Simulation summary

a (112̄0)-oriented La₂PdNiSb₂ surface (P6̄m2) (4.5 Å film) was studied in r²SCAN, where its conduction band minimum below the vacuum level equals 3.6 eV.
Within rVV10, a sheet of MoTlOI4 (C2) (2 layers) (remark: not the ground state) is found to have a conduction band minimum below the vacuum level of 5.4 eV.